DFT results

## yttrium indium gallium oxide Y8In3GaO2 in Pm
r2SCAN results
electronic density of states near the Fermi level (within about 0.4 eV): 0.478 states/eV per atom
ΔH_mix relative to Y4In2O (P21/m) and Y4Ga2O (P21/m): -2.853 meV per atom

## Cr3C2 in Cmcm, Ti substituting for Cr (site 2 of 2), 1 in 18
LDA results
electronic density of states near the Fermi level (within about 0.4 eV): 0.760 states/eV per atom

## Nb2SSeTe2 in P3m1, neutral Se antisite on the Te site (Se_Te) (site 1 of 2), 24-atom cell
r²SCAN+rVV10 results
remark: doubtful: the cells may differ in a second way, such as a distortion that only some of them made, so their differences needn't come from the stated change
electronic density of states near the Fermi level (within about 0.4 eV): 0.597 states/eV per atom

## titanium niobium germanide TiNb5Ge3 in R3
r2SCAN results
electronic density of states near the Fermi level (within about 0.4 eV): 0.528 states/eV per atom

## intermetallic TiCuAl6 in Cmmm, neutral C interstitial defect (C_i), 32-atom cell
r²SCAN+rVV10 results
electronic density of states near the Fermi level (within about 0.4 eV): 0.377 states/eV per atom

## intermetallic TaIr in Pmma, (001)-oriented surface, 14.4 Å film
HSE12s results
electronic density of states near the Fermi level (within about 0.4 eV): 0.647 states/eV per atom

## intermetallic Ni6Au2Cu2In5 in P3m1, Fe-for-Ni substitution (Fe_Ni) (site 2 of 6), 1 in 18
PBEsol results
electronic density of states near the Fermi level (within about 0.4 eV): 0.602 states/eV per atom
spin polarization near the Fermi level: -8.66 %
total magnetic moment per cell: 2.815 μ_B
maximum atom-resolved spin moment: 2.622 μ_B

## potassium sodium gallium telluride K2NaGa3Te6 in C2/m
WC results
electronic density of states near the Fermi level (within about 0.4 eV): 0.341 states/eV per atom

## scandium indium sulfide Sc6InS4 in P21/m
HSE06 results
electronic density of states near the Fermi level (within about 0.4 eV): 0.428 states/eV per atom

## BiIn3Sb2Te9 in P1, neutral Bi antisite on the In site (Bi_In) (site 1 of 3), 30-atom cell
rVV10 results
electronic density of states near the Fermi level (within about 0.4 eV): 0.290 states/eV per atom

## intermetallic La2Ru3Fe in R-3m, neutral La antisite on the Fe site (La_Fe), 24-atom cell
HSE06 results
electronic density of states near the Fermi level (within about 0.4 eV): 0.606 states/eV per atom
spin polarization near the Fermi level: -21.03 %
total magnetic moment per cell: 13.95 μ_B
maximum atom-resolved spin moment: 3.201 μ_B

## sodium molybdenum selenide NaMo6Se8 in R-3, P-for-Se substitution (P_Se) (next to 4 Mo), 1 in 16
r2SCAN results
electronic density of states near the Fermi level (within about 0.4 eV): 0.453 states/eV per atom

## scandium niobium arsenide ScNbAs in Fmmm
r2SCAN results
electronic density of states near the Fermi level (within about 0.4 eV): 0.633 states/eV per atom

## magnesium scandium tantalum nitride MgSc2TaN4 in P2/m, Mo-for-Ta substitution (Mo_Ta), 1 in 4
PBEsol results
electronic density of states near the Fermi level (within about 0.4 eV): 0.176 states/eV per atom

## iron palladium phosphide FePdP in P4/nmm
MVS results
electronic density of states near the Fermi level (within about 0.4 eV): 0.939 states/eV per atom

## TiGa2 in I41/amd
HSE06 results
electronic density of states near the Fermi level (within about 0.4 eV): 0.296 states/eV per atom

## ordered Zr0.5Ti1.5Ge in I4mm
WC results
electronic density of states near the Fermi level (within about 0.4 eV): 0.974 states/eV per atom

## La2Ni3PtSi3Ge in P-4m2
HISS results
electronic density of states near the Fermi level (within about 0.4 eV): 0.391 states/eV per atom
ΔH_mix relative to La2Ni3PtGe4 (P-4m2) and La2Ni3PtSi4 (P-4m2): 3.595 meV per atom

## intermetallic PdAu in C2/m, neutral H interstitial defect (H_i), 36-atom cell
HSE06 results
remark: doubtful: the average over energy may be far from the value at the Fermi level itself, and can even change the other way
electronic density of states near the Fermi level (within about 0.4 eV): 0.400 states/eV per atom

## niobium monoxide in Pm-3m
LDA (VWN) results
electronic density of states near the Fermi level (within about 0.4 eV): 0.410 states/eV per atom

## MgMoPd6 in P4/mmm, Co substituting for Pd (next to 4 Mo and 8 Pd), 1 in 24
BEEF-vdW results
electronic density of states near the Fermi level (within about 0.4 eV): 0.653 states/eV per atom

## lanthanum bismuth oxide La2BiO2 in I4/mmm, Li-for-Bi substitution (Li_Bi), 1 in 5
HSE06 results
electronic density of states near the Fermi level (within about 0.4 eV): 0.155 states/eV per atom

## KCuF3 in Pm-3m
r2SCAN results
electronic density of states near the Fermi level (within about 0.4 eV): 0.341 states/eV per atom

## B20 NiSi in P213, Ge substituting for Si, 1 in 16
PBEsol results
electronic density of states near the Fermi level (within about 0.4 eV): 0.366 states/eV per atom